1. clean NiSi(010) (Pnma setting, b the shortest axis), surface Ni atom (bonded to 4 Si, and to Mg of the adsorbate; level with the adsorbate-free surface's top heavy atom) beside reacted MgCp2 (split into C5H5Mg (on Ni) and C5H5 (on Ni and Si)), surface coverage 0.89 nm⁻²: r2SCAN ΔSCF on r2SCAN+rVV10 geometries (remark: its lab check passed, but had no case like this; the thin slab distorts; the surface is metastable, as it has a lower form; its calibration, in a metal, may not carry over; other products may be lower) core-level Ni 2p3/2 binding energy (from the Fermi level, calibrated to one measured line) 853.09 eV